DFT results

* SnSi5C6 (space group P3m1), neutral vacancy on the carbon sublattice (VC) (site 3 of 6), vs. pure elements, 48 atoms/cell: PBE (remark: doubtful: it includes the strain energy of another functional's geometry) defect formation enthalpy ΔHf 3.85 eV
* Li2BaSrB6S12 (space group P1): PET-OMAD-S (machine-learned potential) V/N 21.1 Å3/atom
* Ta2NiSe5, 2D form: PBE cell parameter a 3.499 Å, b 15.75 Å, nearest-neighbor distance averaged over all atoms 2.481 Å, separation of the outermost nuclei along the surface normal 4.408 Å, mean separation ⟨d⟩ between nickel and its 4 closest neighbors 2.366 Å
* LuNi2B2C (space group I4/mmm), (100) face, slab thickness = 5.2 Å: PBE nearest-neighbor distance averaged over all atoms 1.829 Å, separation of the film's two opposite outermost atomic planes 3.648 Å, minimum nearest-neighbour distance 1.449 Å
* TaWS2Se2 (space group P3m1), phosphorus substituting for sulfur (PS) (next to 3 W), 25% P substitution: rev-vdW-DF2 electronic density of states near the Fermi level (within about 0.4 eV) 0.269 states/eV per atom
* SnSiO4 (space group P-421m), (100) face, slab thickness = 6.8 Å: PBEsol+D3(BJ) (remark: doubtful: it includes the strain energy of another functional's geometry) surface formation energy 1.52 J m⁻²
* GaAlBi2 (space group P3m1): PBE+D3 (remark: doubtful) electronic density of states near the Fermi level (within about 0.2 eV) 0.036 states/eV per atom
* Ti2GeO6 (space group C222): rigid-ion Morse (force field) Debye temperature (elastic) 338.6 K
* Co (space group Fm-3m), (111) surface, 6.1 Å film: revPBE electronic density of states near the Fermi level (within about 0.2 eV) 1.240 states/eV per atom, electron spin polarization in an energy window around EF -76.69 %, maximum local spin moment 1.901 Bohr magnetons
* Al2Ni (space group P-3m1), neutral H interstitial, 27-atom cell: LDA electronic density of states near the Fermi level (within about 0.4 eV) 0.412 states/eV per atom
* GaAl2P2N (space group Imm2), (100) face, slab thickness = 3.6 Å: PBEsol electron affinity 4.17 eV
* Al2Ga2AsPSb2 (space group Pm): r2SCAN incompressibility 65 GPa
* PtPdSi2 (space group Pmc21), (010) surface, 18.2 Å film: PBE nearest-neighbor distance averaged over all atoms 2.425 Å, separation of the film's two opposite outermost atomic planes 16.98 Å, minimum nearest-neighbour distance 2.381 Å
* orthorhombic CdSnO3, (001) face, slab thickness = 11.1 Å: PBE surface formation energy 1.02 J m⁻²
* MgZnO2 (space group P-4m2): PBEsol+D3(BJ) V/N 11.7 Å3/atom
* GeSi2N4 (space group Pm), neutral vacancy on the nitrogen sublattice (VN) (site 6 of 8), 28 atoms per supercell: PBEsol average outward movement of the atoms coordinating the defect site -0.021 Å, maximum displacement of a host atom from its unrelaxed position 0.056 Å
* Rb2NiTe2 (space group Immm), (010) face, slab thickness = 12.3 Å: PET-MAD-S 1.6 (machine-learned potential) surface formation energy 0.44 J m⁻²
* Li8SeS3 (space group Pm-3m), neutral vacancy on the sulfur sublattice (VS), vs. pure elements, 48 atoms/cell: PBE+D3(BJ) (remark: doubtful: it includes the strain energy of another functional's geometry) defect formation enthalpy ΔHf 5.20 eV
* Mg2Zn2SnSiO8 (space group Imm2): PBE MgZnSiO4–MgZnSnO4 mixing energy (Imma endmembers as reference) 27.62 meV per atom
* TiHfCN (space group R3m): optB88-vdW electronic density of states near the Fermi level (within about 0.4 eV) 0.305 states/eV per atom
* CsHClF (space group Ima2), (010) surface, 3.4 Å film: LDA (remark: doubtful: it includes the strain energy of another functional's geometry) surface formation energy 0.21 J m⁻²
* SiSe2 (space group I-42d), (110) surface, 10.6 Å film: PET-MAD-S 1.6 (machine-learned potential) surface formation energy 0.54 J m⁻²
* MoS2, 2D form: r2SCAN ionization potential 6.11 eV
* InN (space group F-43m), (110) surface, 14.1 Å film: BLYP electron affinity 4.62 eV [experiment: InN (P63mc): electron affinity 5.8 eV (approximate)]
* GeSnO4 (space group Cmmm): r2SCAN calculated largest energy gap near the Fermi level 1.832 eV, calculated HOMO-LUMO gap 1.832 eV
* GaScAl2N4 (space group Pm): PET-OMat-S (machine-learned potential) (remark: doubtful: the cell and its end members may not have kept one structure) GaAl3N4–GaSc3N4 mixing energy (Pm endmembers as reference) 61.99 meV per atom
* 3C-SiC (space group F-43m), neutral interstitial lithium (Li_{i}), Si-rich environment, 32 atoms per supercell: r2SCAN+D3(BJ) (remark: doubtful: it includes the strain energy of another functional's geometry) defect formation enthalpy ΔHf 2.38 eV
* WS2, 2D form: PBEsol electron affinity 3.97 eV
* Al2AsSb (space group Pmn21): PET-OMAD-S+D3(BJ) (machine-learned potential) incompressibility 62 GPa
* SrCaZn4P4 (space group C2/m), (010) surface, 6.0 Å film: r2SCAN+D3(BJ)-ATM ionization potential 4.18 eV
* MgSnGeSiN4 (space group P1): SevenNet-0 (machine-learned potential) (remark: doubtful: the cell and its end members may not have kept one structure) Mg2GeSiN4–Sn2GeSiN4 mixing energy (Pc endmembers as reference) 101.5 meV per atom
* monoclinic InGaO3 (space group C2/m), (100) surface, 6.5 Å film: HSE06@PBE (remark: doubtful: differences from other cells or methods may come from unequal k-meshes, smearings or other settings) calculated band gap 3.39 eV [experiment: bulk InGaO3 (β-Ga2O3 type, C2/m): band gap 3.3 eV (approximate)]